First-principles data

Q: What does DD-RSH-CAM give for a Cs interstitial in rhombohedral CsPrS2 [R-3m] (remark: 4f levels left out)?
A: The charge-state transition level (+/0) referenced to the VBM is 3.67 eV and the charge-state transition level (+/0) under the CBM is 0.04 eV.

Q: What does r2SCAN with HSE06 band edges give for the S vacancy in monoclinic Mg5CdS6 [C2/m] (Wyckoff 8j, x = 0.24, y = 0.17, z = 0.25) (remark: further charges may be stable)?
A: The no-phonon line energy for electron trapping by the defect in charge state +1 is 1.55 eV, the relaxation energy for electron capture in charge state +1 is 1.30 eV, the avg. phonon energy (e⁻ capture at q = +1) is 18 meV, the Huang–Rhys factor (lower bound) for electron capture in the +1 charge state is 72.5 and the classical barrier for nonradiative electron capture in the +1 charge state is 0.01 eV.

Q: What does PBE0 give for N on O's site next to Ta on Hf's site in monoclinic HfO2 [P21/c] (remark: N_O–Ta_Hf(+6) has rearranged away from the named sites; N_O–Ta_Hf(+6) may not be converged; N_O(+5) may not be converged)?
A: The E_bind for N_O^{•••••} + Ta_Hf^{•} ⇌ (N_O-Ta_Hf)^{••••••} (energy cost of separating the pair) is -1.28 eV.

Task: estimate the r2SCAN with HSE06 band edges result for the Sc vacancy in rhombohedral Li2ScIO6 [R3].
Answer: number of singly occupied orbitals in the +3 charge state 0.00, number of singly occupied orbitals in the +2 charge state 1, number of singly occupied orbitals in the +1 charge state 0.00, number of singly occupied orbitals in the -2 charge state 1 and number of singly occupied orbitals in the -3 charge state 0.00

Q: What does r2SCAN with HSE06 band edges give for the W vacancy in orthorhombic Mg3WN4 [Pmn21] (remark: further charges may be stable)?
A: The charge-state transition level (3+/2+) referenced to the VBM is 0.03 eV, the charge-state transition level (3+/2+) under the CBM is 4.79 eV, the charge-state transition level (2+/+) referenced to the VBM is 1.96 eV, the charge-state transition level (2+/+) under the CBM is 2.86 eV, the charge-state transition level (+/0) referenced to the VBM is 2.73 eV and the charge-state transition level (+/0) under the CBM is 2.10 eV.

Q: What does HSE give for a N substitutional on O in orthorhombic Y2TiO5 [Pnma] (Wyck. 4c, x/a = 0.27, y/b = 0.25, z/c = 0.38) (remark: further charges may be stable)?
A: The charge-state transition level (3+/2+) referenced to the VBM is 1.33 eV, the charge-state transition level (3+/2+) under the CBM is 3.86 eV, the charge-state transition level (2+/+) referenced to the VBM is 1.70 eV, the charge-state transition level (2+/+) under the CBM is 3.48 eV, the charge-state transition level (+/0) referenced to the VBM is 1.92 eV and the charge-state transition level (+/0) under the CBM is 3.27 eV.

Q: What does r²SCAN give for a (101)-oriented tetragonal Sr2IrIn8 surface [P4/mmm] (half a plane of In termination above In and Sr)?
A: The surface energy σ is 0.7 J/m^2.

Q: What does r2SCAN+rVV10 give for a statistically disordered mixed crystal of Ge0.378Pb0.622Se [Fm-3m] (remark: The cell didn't keep the structure that is given, since the atoms of one kind of site moved 0.12 Å together, so its values are those of a distorted form)?
A: The volume per atom is 27 Å3/atom.